[HSEsol] InAsNi2O6 in R3, No. 146: calculated minimum vertical band gap = 2.567 eV, largest local spin magnetic moment μ_spin = 1.676 Bohr magnetons